* amorphous HfO2 on amorphous SiO2, Hf atom (bonded to 6 O at 1.97 to 2.63 Å; 5.0 Å into the amorphous HfO2 from the interface) in a stack: HSE06 (remark: one small model of the interface) ground-state intrinsic atomic orbital charge q_IAO of Hf 1.50 e